1. Ti2Te3Se [Pm]: r2SCAN+rVV10 mean Bader charge on titanium atoms 1.53 e, mean Bader charge on tellurium atoms -0.71 e, mean Bader charge on selenium atoms -0.95 e
2. Ti2V2O7 [C2/m]: r2SCAN+U mean Bader charge on titanium atoms 2.33 e, mean Bader charge on vanadium atoms 1.99 e, mean Bader charge on oxygen atoms -1.23 e